We ran r²SCAN on MgIn5Sn4 [P4/mmm] and found that its reflectance trough wavelength is 550 nm and its dip reflectivity R_dip is 84 %.

We ran r²SCAN on LaAgPb [P63mc] and found that its reflectance trough wavelength is 530 nm and its dip reflectivity R_dip is 53 %.

We ran r²SCAN on Sr2InGe2 [P4/mbm] and found that its reflectance trough wavelength is 400 nm and its dip reflectivity R_dip is 41 %.

When Ca3Ni6Zn2 [Im-3m] is calculated with r²SCAN, the reflectance trough wavelength is 470 nm and the dip reflectivity R_dip is 56 %.

When ZrCo4Pd [F-43m] is calculated with r²SCAN, the reflectance trough wavelength is 470 nm and the dip reflectivity R_dip is 53 %.

When Mg3Ga3Sn [Cmmm] is calculated with r²SCAN, the reflectance trough wavelength is 440 nm and the dip reflectivity R_dip is 64 %.

We ran r²SCAN on Mg4Pt15Al [P4/mmm] and found that its reflectance trough wavelength is 650 nm and its dip reflectivity R_dip is 61 %.

We ran r²SCAN on Y3AgAl3Sn2 [P-62m] and found that its reflectance trough wavelength is 580 nm and its dip reflectivity R_dip is 52 %.

We ran r²SCAN on Y3PtIn5 [P-62m] and found that its reflectance trough wavelength is 490 nm and its dip reflectivity R_dip is 48 %.

We ran r²SCAN+rVV10 on PdZr6Cl15 [Im-3m] and found that its reflectance trough wavelength is 620 nm and its dip reflectivity R_dip is 14 %.

We ran r²SCAN on CaCu2GaSi [Imm2] and found that its reflectance trough wavelength is 630 nm and its dip reflectivity R_dip is 48 %.

We ran r²SCAN on ScZnAlGe2 [P3m1] and found that its reflectance trough wavelength is 570 nm and its dip reflectivity R_dip is 45 %.